DFT results

Q: What does py-sc-fermi, on r2SCAN's energies with HSE06's band edges give for rock-salt MgS in Fm-3m (put: donor, on: cation, density: saturated, kelvin: 300, level: hse06-edges)?
A: The log₁₀ of the 300 K free-electron density in electrons per cubic centimeter is 3.2 and the depth of EF below the CBM at 300 K is 0.95 eV.